First-principles data

Compound & System & Method & Restoring force on the oxygen atom at t = 5.24 fs [eV/Å] & Restoring force on the oxygen atom at t = 11.12 fs [eV/Å] & Restoring force on the oxygen atom at t = 17.1 fs [eV/Å] & Restoring force on the oxygen atom at t = 26.12 fs [eV/Å] & Restoring force on the oxygen atom at t = 36.97 fs [eV/Å] & Restoring force on the oxygen atom at t = 47.34 fs [eV/Å] \\
\hline
initially bare Al(100), then modified (added O: 0.8 per nm²) & recoil ejection of O from the surface, kick along the outward normal to the O atom, which has 3 O-Al bonds to the surface and is outermost, 1.27 nm² cell at 0 K, one trajectory after a recoil of 9.129 eV & r²SCAN molecular dynamics & 3.81 & 4.88 & 3.57 & 1.57 & 1.01 & 0.62 \\